Simulation summary

Calculations on epsilon-Co3N (under biaxial strain of +1.6% in the (10-10) plane, other dimensions fixed) with r²SCAN yield a density of electronic states g(E) within roughly 0.2 eV on either side of the Fermi level of 0.964 states/eV per atom, a degree of spin polarisation around E_F of -75.58 % and a maximum atom-resolved spin moment of 1.358 μ_B. Calculations on Ag3Pt3NiSn (space group Amm2) with r²SCAN yield a density of electronic states g(E) within roughly 0.2 eV on either side of the Fermi level of 0.511 states/eV per atom. Calculations on Ti2InN MAX phase with r²SCAN yield a density of electronic states g(E) within roughly 0.2 eV on either side of the Fermi level of 0.533 states/eV per atom. With LAK, we obtain for ZnSbAs (space group P3m1) (-3% (0001) biaxial strain) a density of electronic states g(E) within roughly 0.2 eV on either side of the Fermi level of 0.326 states/eV per atom and a Fermi-surface average of v_F of 10.36 10⁵ m/s. With HSE03, we obtain for ZrTiV3Ni (space group R3m) a density of electronic states g(E) within roughly 0.2 eV on either side of the Fermi level of 0.715 states/eV per atom. Calculations on W2Si3C5 (space group Imm2) (ε_[010] = +1.5%, uniaxial) with DFT-LDA yield a density of electronic states g(E) within roughly 0.2 eV on either side of the Fermi level of 0.405 states/eV per atom. Calculations on Pt2ZnSi2 (space group P-3m1) (at 8 GPa) with r²SCAN yield a density of electronic states g(E) within roughly 0.2 eV on either side of the Fermi level of 0.268 states/eV per atom, a c11 of -301.6 GPa, a c12 of 773.1 GPa, a c13 of 154.1 GPa, a c33 of 184.0 GPa and a c44 of 42.37 GPa. With r²SCAN, we obtain for Sc2PtAgAl4 (space group Amm2) a density of electronic states g(E) within roughly 0.2 eV on either side of the Fermi level of 0.277 states/eV per atom. Calculations on Zr2ZnAl (space group P4/mmm) with HSE yield a density of electronic states g(E) within roughly 0.2 eV on either side of the Fermi level of 0.598 states/eV per atom and a Fermi-surface average of v_F of 5.107 10⁵ m/s. Calculations on Ru (space group Pm-3n) with HSE yield a density of electronic states g(E) within roughly 0.2 eV on either side of the Fermi level of 0.707 states/eV per atom. With r²SCAN, we obtain for Zr2PbB (space group R-3m) (in the Zr2GaB lattice) a density of electronic states g(E) within roughly 0.2 eV on either side of the Fermi level of 0.328 states/eV per atom. With HSE, we obtain for HfZn (space group P4/nmm) a density of electronic states g(E) within roughly 0.2 eV on either side of the Fermi level of 0.418 states/eV per atom and a Fermi-surface average of v_F of 5.866 10⁵ m/s.